Simulation summary

| compound | symmetry | case | theory | defect formation energy [eV] |
|---|---|---|---|---|
| ZnBi2MnO6 | R3 | neutral Bi vacancy (site 2 of 2), 30-atom cell, from the pure elements | DFT-PBEsol | 4.7 |
| KMnCl3 | P-1 | neutral Mn vacancy, 30-atom cell, from the pure elements | PET-OMat-S (machine-learned potential) | 2.8 |